Within EAM (force field), rhombohedral Ag5Cu3 (11-20) (space group R3m, no. 160) (slab thickness = 7.0 Å) is found to have a surface energy of 1.05 J/m2.

Within HLE16, hexagonal LiCl (space group P63/mmc, no. 194) is found to have a theoretical widest gap near the Fermi level of 8.632 eV and a theoretical gap between filled and empty levels of 8.632 eV. As measured, LiCl (NaCl structure, Fm-3m) has a band gap of 9.5 eV (approximate value).